DFT results

1. tetragonal silicon dioxide (SiO2) (space group I-42d, no. 122), at 8 GPa: non-SCC DFTB (tight binding) (remark: doubtful: it includes the strain energy of another functional's geometry) enthalpy difference with respect to the Ibam structure -587.9 meV/atom
2. PtNi3Si4 (space group Pmc21), -1.5% biaxial strain in the (001) plane: PBE computed band-gap energy 0.00 eV
3. monoclinic Hf3ZrTi4Si8 (space group Pm, no. 6): PBEsol formation enthalpy -0.88 eV atom⁻¹
4. tetragonal ordered Sc0.75Al0.25N (space group P4/mmm, no. 123): PBE (remark: doubtful: the gap is so narrow that the bands may be crossed or inverted) computed band-gap energy 0.10 eV
5. cubic CoNi3Si8 (space group Pm-3m, no. 221), -1.5% biaxial strain in the (111) plane: PET-OMat-S (machine-learned potential) energy relative to the unstrained structure 4.085 meV/atom, ⟨σ∥⟩ (tension positive) -3.406 GPa
6. trigonal copper iodide (CuI) (space group P3m1, no. 156): GFN1-xTB (tight binding) (remark: doubtful: it relaxed to a cell whose proportions differ from the given one's by over 8%) relative energy E_rel (reference: R3m structure) 150.2 meV/atom
7. Cu4As2Se (space group P-6m2): revTPSS electronic density of states near the Fermi level (within about 0.2 eV) 0.586 states/eV per atom
8. CaRu2PAs (space group I4mm): LDA electronic density of states near the Fermi level (within about 0.2 eV) 0.289 states/eV per atom